Calculated properties

According to r2SCAN+rVV10, the reaction O-H* + SiMe3(NHSiMe3) → O-SiMe2(NHSiMe3)* + CH4 (first ligand exchange) on amorphous SiO₂ with a surface OH density of 4.1 nm⁻² (simulation cell of area 1.45 nm²) (remark: one patch of a glass that a learned potential made) has a final length of the Si-O bond formed in the reaction of 1.69 Å.